Calculated properties

With LAK ΔSCF on r²SCAN geometries, we obtain for a Ga atom (neighbours O at 1.84, 1.84, 1.86 and 1.87 Å; nearest metal Zn at 3.17 Å) in amorphous InGaZnO4 (cooled at 3 K/ps) (defect-free, quenched sample 3) (remark: not checked against measurements; a learned potential made the glass) an EB(Ga 2p) − ⟨EB(Ga 2p, defect-free film)⟩ of -0.27 eV.